Simulation summary

According to GGA-PBEsol, the (110) surface of K2OsBr6 (space group C2/m) (5.9 Å film) has a density of states within about 0.2 eV of the Fermi energy of 0.638 states/eV per atom, a spin polarisation near the Fermi level of -99.90 % and a maximum local spin moment of 1.276 μ_B.
According to HSE, Co-site Re in hexagonal Co3 Si1 (space group P63/mmc, #194) (on 1 of 18 sublattice sites) (remark: doubtful: it includes the strain energy of another functional's geometry) has a ΔE_sub of 0.1 eV.